{"compound": "ZrO2", "space_group": "Pca21", "system": "polar orthorhombic structure, axes b < c < a, in tension along [010], other stresses relaxed", "method": "r2SCAN", "Young's modulus E in the linear elastic regime [GPa]": 314}
{"compound": "Co", "space_group": "P63/mmc, hexagonal", "system": "in tension along [0001], other stresses relaxed", "method": "PBEsol", "Young's modulus E in the linear elastic regime [GPa]": 414}
{"compound": "LiF (lithium fluoride)", "space_group": "Fm-3m, cubic", "system": "in tension along [100], other stresses relaxed", "method": "r2SCAN", "Young's modulus E in the linear elastic regime [GPa]": 119}
{"compound": "O2 Si1", "space_group": "P42/mnm, tetragonal", "system": "rutile-type structure, in tension along [110], other stresses relaxed", "method": "r2SCAN", "Young's modulus E in the linear elastic regime [GPa]": 592}